| compound | system | method | remark | result |
|---|---|---|---|---|
| saddle-point configuration for an inward N hop at the (Co,Si)-terminated CoSi(100) surface | most weakly held atom of an adsorbed N layer, 5.1 atoms per nm² (4 per cell), remainder left on the surface, between the shallow (≤ 2.15 Å) and deeper (2.15–4.3 Å) minima, both lowest-energy sites | rev-vdW-DF2 | the saddle leads to a state with another adatom moved | N height above the topmost atoms of the clean surface -2.13 Å; shortest N–Si distance 1.72 Å; shortest N–Co distance 1.94 Å; distance from N to its nearest N neighbor in the adlayer 4.56 Å; net Bader charge of N -1.82 e |
| interstitial N atom beneath the Nb(110) surface | 1.6 N atoms/nm², lowest-energy site within 2.15 Å below the surface | rev-vdW-DF2 | - | N height above the topmost atoms of the clean surface -0.96 Å; shortest N–Nb distance 2.01 Å; net Bader charge of N -1.62 e |
| transition state for diffusion of N into the Si-terminated C49-TiSi2(021) surface | axes a < c < b, the most weakly bound atom of an adsorbed layer of 9.8 N atoms/nm² (8 per cell), with the others left on the surface, between its most stable site on the surface and that up to 2.37 Å deep | rev-vdW-DF2 | the real surface would probably be partly covered by its own adatoms; the layer reconstructs the surface, and other reconstructions may be lower; the highest saddle may be that of a move along the surface | N height above the topmost atoms of the clean surface 0.46 Å; shortest N–Si distance 1.71 Å; shortest N–Ti distance 2.14 Å; distance from N to its nearest N neighbor in the adlayer 2.55 Å; net Bader charge of N -1.96 e |
| interstitial N atom beneath the Cu(100) surface | nitrogen overlayer of 5.1 atoms/nm² (3 per cell), most loosely bound atom at its most stable interstitial site within a depth of 2.15 Å, others left adsorbed | rev-vdW-DF2 | - | N height above the topmost atoms of the clean surface -0.40 Å; shortest N–Cu distance 1.85 Å; distance from N to its nearest N neighbor in the adlayer 3.55 Å; net Bader charge of N -1.12 e |